| crystal | space group | system | theory | remark | result |
|---|---|---|---|---|---|
| In2AlAsSb2 | Imm2 | - | LDA | doubtful: the gap is so narrow that the bands may be crossed or inverted | calculated smallest direct gap 0.077 eV |
| InTe | I4/mmm | P substituting for Te, under +1% of biaxial strain in the (001) plane, 25% P | r²SCAN | - | density of states within about 0.4 eV of the Fermi level 0.348 states/eV per atom |
| ordered Al0.25In0.75N | P-43m | Ge_Al center, on 1 of 4 sublattice sites | r²SCAN | - | calculated widest gap near the Fermi level 0.663 eV; calculated gap between filled and empty levels 0.000 eV |
| barium zinc oxysulfide (BaZnOS) | Cmcm | (100) surface, film thickness 3.9 Å | optB88-vdW | - | calculated smallest direct gap 3.064 eV |
| ScAl2As3 | P-6m2 | Pb substituting for Al, 25% Pb | RPBE | - | density of states within about 0.4 eV of the Fermi level 0.369 states/eV per atom |
| AlCu | R-3m | Zn_Al center, on 1 of 16 sublattice sites | PBE+D3 | doubtful: it includes the strain energy of another functional's geometry | substitution energy 0.2 eV |
| ordered Sc0.5Ga0.5N(11-20) slab | R-3m | film thickness 6.2 Å | PBE | doubtful: it includes the strain energy of another functional's geometry | surface energy 1.9 J/m² |
| InGaAlAs3(11-20) slab | P3m1 | film thickness 6.2 Å | PBE+D3(BJ) | - | electron affinity 4.6 eV |
| GeSi2(11-20) slab | P-3m1 | 5.8 Å slab, dangling bonds saturated with H | PBEsol | - | ionization potential 4.7 eV |
| InBAl2Sb4 | Pmm2 | - | PBEsol | - | lattice constant a 4.204 Å; lattice constant b 8.550 Å; lattice constant c 6.054 Å; density 5.088 g/cm³; mean distance to the nearest neighbour 2.499 Å; mean distance from Sb to its nearest neighbour 2.412 Å |
| ordered WS1.25Te0.75 | Cm | Ta_W center (next to 5 S and 1 Te), on 1 of 8 sublattice sites | MACE-MPA-0+D3(BJ) (machine-learned potential) | - | substitution energy -1.1 eV |
| InAg3(100) slab | I4/mmm | film thickness 4.2 Å | PBE+D4 | doubtful: the k-mesh, or the interpolation on it, may be too coarse | density of states within about 0.2 eV of the Fermi level 0.308 states/eV per atom |
| AgTcO4 | I41/a | (001) surface, 11.1 Å film | SevenNet-l3i5 (machine-learned potential) | - | surface energy 0.1 J/m² |
| TaNSe(001) slab | P2_1/c | film thickness 5.6 Å | r2SCAN+rVV10 | doubtful: it includes the strain energy of another functional's geometry | surface energy 1.2 J/m² |
| SnMgO2 | P2_1/m | Ga_Sn center, on 1 of 8 sublattice sites | r²SCAN | doubtful: it includes the strain energy of another functional's geometry | substitution energy 0.6 eV |
| NiIrSi2 | Pmn21 | Cu substituting for Ir, 12.5% Cu | r²SCAN | - | density of states within about 0.4 eV of the Fermi level 0.204 states/eV per atom |
| Ta3Ga2 | P4/mbm | Al_Ga center, on 1 of 12 sublattice sites | PET-OMat-S (machine-learned potential) | - | substitution energy 0.1 eV |
| TiMoC(100) slab | I-4m2 | film thickness 6.4 Å | PBE | - | density of states within about 0.2 eV of the Fermi level 0.800 states/eV per atom |
| SnSi3CGe3(010) slab | Cm | film thickness 3.8 Å | vdW-DF | doubtful: it includes the strain energy of another functional's geometry | surface energy 0.8 J/m² |
| KNaMg2As2 | P4mm | neutral Vac_K center, 24-site supercell | PBEsol | doubtful | net spin moment of the cell 0.295 μB; largest spin moment on one atom 0.027 μB |
| HfTiSe4 | C2/m | - | PBE+D3(BJ) | - | lattice constant a 13.46 Å; lattice constant b 3.604 Å; lattice constant c 6.244 Å; density 6.702 g/cm³; mean distance to the nearest neighbour 2.583 Å; β of the conventional cell 117.5 ° |
| niobium(IV) sulfide (NbS2) | P6_3/mmc | neutral Vac_S center, 24-site supercell | optB86b-vdW | doubtful | density of states within about 0.4 eV of the Fermi level 0.561 states/eV per atom |
| CuNi3Sn2 | - | (001) film, t_film ≈ 13 Å, surface ∥ parent {001}_tet, In replacing the outermost Sn | revPBE | - | density of states within about 0.2 eV of the Fermi level 0.684 states/eV per atom |
| Cu2InGaO4 | P-3m1 | - | revPBE+D3(BJ) | doubtful: the gap is so narrow that the bands may be inverted | mean electron mass 0.44 electron masses |